With RPBE//r²SCAN+rVV10, we obtain for the reaction Ni(C2H5)* + F* + Zn(C2H5)2(g) → Ni(C2H5)2* + ZnF(C2H5)(g) at a top Ni atom (originally bonded to 5 F) on (110) surface of NiF2 (1.20 nm² surface cell) (remark: not checked against measurements; electrons also move or pair) a reaction energy of the ligand's uptake of 1.09 eV. With r²SCAN+rVV10, we obtain for the reaction AlBr2* + F* + SiBr4(g) → AlBr3* + SiFBr3(g) at a top Al atom (originally bonded to 6 F) on α-AlF3(01-12) at its sixfold-coordinated site (1.92 nm² surface cell) (remark: not checked against measurements; a state may be metastable) a reaction energy of the ligand's uptake of 1.35 eV. With ωB97M-V//r²SCAN+rVV10, we obtain for the reaction Zr(dmae)2* + F* + Hdmae(g) → Zr(dmae)3* + HF(g) (dmae = 2-dimethylaminoethoxide) at a top Zr atom (originally bonded to 6 F; already out on the surface, 6.4 Å from its lattice site) on fluorinated monoclinic ZrO2(-111) surface at a F coverage of 18.0 nm⁻² (on a reconstructed surface, cell area 1.33 nm²) (remark: not checked against measurements; crowded by its periodic images; includes a rearrangement of the surface; the surface has many rebuilt forms, and lower ones may exist; the surface is metastable, as it has a lower form) a reaction energy of the ligand's uptake of 0.08 eV. With HSE06-D3(BJ)//r²SCAN+rVV10, we obtain for the reaction Fe(acac)* + F* + Hacac(g) → Fe(acac)2* + HF(g) at a top Fe atom (originally bonded to 5 F) on 5-coordinated surface site of FeF3 (01-12) (1.33 nm² surface cell) (remark: not checked against measurements; a state may be metastable; crowded by its periodic images) a reaction energy of the ligand's uptake of 0.50 eV. Calculations on the reaction Zr* + F* + SiBr4(g) → ZrBr* + SiFBr3(g) at the added Zr atom (originally bonded to 6 F) on β-ZrF4(100) with one added ZrF4 unit (1.54 nm² cell) with rev-vdW-DF2//r²SCAN+rVV10 (remark: not checked against measurements) yield a reaction energy of the ligand's uptake of -0.17 eV. With rev-vdW-DF2//r²SCAN+rVV10, we obtain for the reaction Sn* + F* + Hdmae(g) → Sn(dmae)* + HF(g) (dmae = 2-dimethylaminoethoxide) at a top Sn atom (originally bonded to 6 F) on (001) surface of SnF4 (1.65 nm² surface cell) (remark: not checked against measurements) a reaction energy of the ligand's uptake of -1.56 eV. With HSE06-D3(BJ)//r²SCAN+rVV10, we obtain for the reaction GaBr2* + F* + HBr(g) → GaBr3* + HF(g) at a top Ga atom (originally bonded to 6 F) on GaF3(01-12) at its sixfold site (2.01 nm² cell) (remark: not checked against measurements; a state may be metastable) a reaction energy of the ligand's uptake of 0.58 eV. Calculations on the reaction Hf* + F* + HCOOH(g) → Hf(HCOO)* + HF(g) at a top Hf atom (originally bonded to 6 F) on HfOF2 (amorphous) (1.39 nm² surface cell) with HSE06-D3(BJ)//r²SCAN+rVV10 (remark: not checked against measurements; one site of one small amorphous model) yield a reaction energy of the ligand's uptake of -0.33 eV. Calculations on the reaction Ga* + Cl* + CH3COOH(g) → Ga(CH3COO)* + HCl(g) at a top Ga atom (originally bonded to 3 N and 2 Cl) on Cl-covered GaN(0001) having three Cl atoms for each four uppermost Ga (1.05 nm² surface cell) with rev-vdW-DF2//r²SCAN+rVV10 (remark: not checked against measurements; the polar slab has an unscreened field) yield a reaction energy of the ligand's uptake of -0.63 eV. Calculations on the reaction Co(CH3COO)* + CH3COOH(g) → Co(CH3COO)2* + H* (on O) at a top Co atom (originally bonded to 5 O) on pristine CoO(100) surface (1.42 nm² surface cell) with r²SCAN+rVV10 (remark: not checked against measurements) yield a reaction energy of the ligand's uptake of -1.49 eV. With r²SCAN+rVV10, we obtain for the reaction CaH* + F* + SiH4(g) → CaH2* + SiH3F(g) at a top Ca atom (originally bonded to 7 F) on CaF2(111) (1.52 nm² cell) (remark: not checked against measurements) a reaction energy of the ligand's uptake of 1.39 eV. With HSE06-D3(BJ)//r²SCAN+rVV10, we obtain for the reaction Cu* + Cl* + H2O(g) → Cu(OH)* + HCl(g) at a top Cu atom (originally bonded to 3 Cl) on (110) surface of CuCl (1.60 nm² surface cell) (remark: not checked against measurements; the whole slab distorted, so it may not be the real surface) a reaction energy of the ligand's uptake of 1.24 eV. Calculations on the reaction Hf(CF3COO)* + CF3COOH(g) → Hf(CF3COO)2* + H* (on O) at a top Hf atom (originally bonded to 5 O) on bare a-HfO2 (1.19 nm² surface cell) with RPBE//r²SCAN+rVV10 (remark: not checked against measurements; a state may be metastable; one patch of a glass that a learned potential made) yield a reaction energy of the ligand's uptake of -0.68 eV. Calculations on the reaction Y* + F* + Ga(NMe2)3(g) → Y(NMe2)* + GaF(NMe2)2(g) at a top Y atom (originally bonded to 3 O and 3 F) on bixbyite-structure Y2O3(111) fluorinated to 3.1 F per nm² (1.94 nm² surface cell) with r²SCAN+rVV10 (remark: not checked against measurements) yield a reaction energy of the ligand's uptake of 1.29 eV. Calculations on the reaction Sn(OCH3)* + F* + CH3OH(g) → Sn(OCH3)2* + HF(g) at a top Sn atom (originally bonded to 5 O and 1 F) on fluorinated rutile SnO2(110) slab with 9.3 surface F per nm² (1.29 nm² surface cell) with r²SCAN+rVV10 (remark: not checked against measurements; a state may be metastable; sensitive to the slab's thickness) yield a reaction energy of the ligand's uptake of 1.69 eV. Calculations on the reaction La* + PF3(g) → La(PF3)* at a top La atom (originally bonded to 8 Cl) on (10-10) surface of LaCl3 (1.96 nm² surface cell) with HSE06-D3(BJ)//r²SCAN+rVV10 (remark: not checked against measurements) yield a reaction energy of the ligand's uptake of -0.56 eV.